{"formula": "ordered PbTe0.5S0.5", "sg": "P4/mmm, no. 123", "xc": "DFT (r2SCAN)", "energy of mixing ΔE_mix (reference states: PbS and PbTe, both in space group Fm-3m) [meV atom⁻¹]": 93.46}
{"formula": "ordered PbTe0.75S0.25", "sg": "Pm-3m, no. 221", "xc": "hybrid DFT (HSE06)", "remark": "doubtful: it includes the strain energy of another functional's geometry", "energy of mixing ΔE_mix (reference states: PbS and PbTe, both in space group Fm-3m) [meV atom⁻¹]": 62.78}